At the r2SCAN+rVV10 level, a surface O atom (bonded to H and Al, and to Al of the adsorbate; 0.2 Å above the adsorbate-free surface's top heavy atom) beside the adsorbed product of the step O-AlMeCl* + O3 → O-AlCl(CH2-OOOH)* (earlier: AlMe2Cl monomer binds at O-H and loses Me as CH4) on hydroxylated α-Al2O3(0001) (15.3 bridging OH/nm²) (at a coverage of 0.73/nm²) (remark: the product may have lower forms) shows a bond length O-H of 0.97 Å, a bond length O-Al of 1.91 Å and a bond length O-Al (to the adsorbate) of 1.88 Å.